compound; symmetry; case; functional; remark; result
gaseous NO3⁺; -; triplet, in loosely held pieces, cation of: the neutral radical of the nitrato ligand; ωB97X-D3(BJ); -; zero-point energy 0.344 eV
CCHCHC(C)CHC/Ru(0001) adsorption system; -; -; optB88-vdW//rev-vdW-DF2; the same calculation in rev-vdW-DF2 missed its lab check; formation energy (against CH4(g) and H2(g)) 6.82 eV
α-quartz SiO2; P3221, trigonal; Al replacing Si (Al_Si), charge +1, spin 1, about C2 symmetry, nucleus: O with 1 Si at 1.69 Å and 1 Al at 1.80 Å, with the most spin, mean of 2 alike; r2SCAN on HSE06 geometries; "HSE06, which gave the structure, may spread the hole too far; in a test radical the isotropic part was over 25% off the all-electron value"; "isotropic ¹⁷O hyperfine coupling a -32.6 MHz; axial ¹⁷O hyperfine coupling b (A∥ = a + 2b) -43.6 MHz"
pseudomorphic Ir overlayer on Rh(110); -; -; rev-vdW-DF2; the same calculation in r2SCAN+rVV10 missed its lab check on wetting; "energy per atom to add monolayer 1 from the unstrained bulk metal (negative if it wets) 0.29 eV; energy per atom to add monolayer 2 from the unstrained bulk metal -0.09 eV; energy per atom to add monolayer 3 from the unstrained bulk metal 0.08 eV; change in surface energy from the first monolayer, against the bulk metal 0.45 J/m²; binding energy per atom of the first monolayer against free atoms (positive if bound) 7.42 eV; energy per atom to bury the first monolayer under the substrate's top layer -0.36 eV"
Ta2La3N6; I4/mmm, tetragonal; crystal structure from r2SCAN; DFT (r2SCAN); -; "product ρλ of resistivity and mean free path (constant mean free path, along a) 26.0 ×10⁻¹⁶ Ω m²; product ρλ of resistivity and mean free path (constant mean free path, along c) 632 ×10⁻¹⁶ Ω m²; product ρλ of resistivity and mean free path (constant mean free path, from the conductivity's mean over directions) 38.2 ×10⁻¹⁶ Ω m²"
reaction Co(EtCp)* + H* → Co* + EtCpH* on Al/Co-terminated CoAl(110); -; EtCpH: 1-ethylcyclopentadiene; harmonic transition-state theory on optB88-vdW//rev-vdW-DF2; "the same calculation in rev-vdW-DF2 missed its lab check on barriers; the program warned about an electronic state; the saddle is only one stage's, and another may be higher; DFT didn't follow the whole path"; log10 of the backward rate constant in s⁻¹ (300 °C, per site at unit coverages) 4.0
isolated system of one neutral hydrogen atom and one neutral yttrium atom; -; lowest state found, referenced to the free atoms; scalar-relativistic r2SCAN; not checked against measurements; "interaction energy (0.25 Å apart) 516.0 eV; interaction energy (0.3 Å apart) 355.5 eV; interaction energy (0.35 Å apart) 257.8 eV; interaction energy (0.4 Å apart) 192.1 eV; interaction energy (0.45 Å apart) 145.2 eV; interaction energy (0.5 Å apart) 110.7 eV"
the gas-phase ion-pair formation e⁻ + CF3COOH → CF3⁻ + HOCO⁺ + e⁻; -; parent molecule: trifluoroacetic acid; PBE0-D3(BJ)//ωB97X-D3(BJ); not checked against measurements; thermochemical threshold energy at 0 K 10.30 eV